First-principles data

When TaGaSrSe5 in C2/c is calculated with r2SCAN+D3(BJ), the average volume per atom is 26.3 Å³ per atom.

When Ba2AgAs in R3m (on the lattice of Ba2AgP) is calculated with PBEsol, the calculated VBM–CBM gap is 0.59 eV.

We ran PET-MAD-S 1.6 (machine-learned potential) on AgNa4F4Br in Cm (remark: doubtful: the cell and its end members may not have kept one structure) and found that its formation energy referenced to the I4/m phases of Ag5F4Br and Na5F4Br is 6.443 meV atom⁻¹.

We ran PET-OMat-S (machine-learned potential) on Ni3Ag2Co3 in P3m1 (remark: without LO-TO splitting) and found that its ω_max(Γ) is 281 cm-1.

When Ni2Ta in Fd-3m is calculated with r²SCAN, the calculated density is 13.10 g/cm³, the ⟨dNN⟩ is 2.510 Å, the lattice parameter a is 6.714 Å and the mean distance between the tantalum site and the 16 closest atoms is 2.814 Å.

When rutile VO2 is calculated with r²SCAN (remark: without LO-TO splitting), the ω_max(Γ) is 645 cm-1. Experiment gives VO2 (low-temperature phase, P21/c) a highest zone-centre phonon of 710 cm⁻¹ (infrared-active, E perpendicular to a_m, infrared spectroscopy).

When MgPt2Ni in Cmmm (+2.25% shear strain between [010] and [100]) is calculated with LDA, the magnetic moment per atom is 0.00 μB per atom.

We ran HSE06 on Be2MgSeS2 in Cc (ε_[001] = +1.2%, uniaxial) and found that its lattice parameter a is 6.327 Å, its b lattice parameter is 11.16 Å, its lattice parameter c is 6.416 Å, its calculated density is 2.873 g/cm³, its ⟨dNN⟩ is 2.177 Å and its shortest Mg nearest-neighbour distance is 2.411 Å.

When SnLa2SrO6 in R-3 is calculated with r2SCAN+rVV10, the hole conductivity effective mass (directional harmonic mean) is 1.195 m_0.

When InGa3NAs3 in Pm (+3% biaxial strain in the (010) plane, other dimensions held) is calculated with SevenNet-0 (machine-learned potential) (remark: without LO-TO splitting), the ω_max(Γ) is 396 cm-1.

When Cu5YSb in P4/mmm is calculated with PBEsol (remark: doubtful: the cell is unstable against strain in DFT), the elastic stiffness coefficient c11 is 65.73 GPa, the elastic stiffness coefficient c12 is 109.8 GPa, the elastic stiffness coefficient c13 is 92.72 GPa, the elastic stiffness coefficient c33 is 116.7 GPa and the elastic stiffness coefficient c44 is 3.95 GPa.

We ran PBEsol on AuIn3O6 in P-1 and found that its formation energy per atom is -1.25 eV per atom.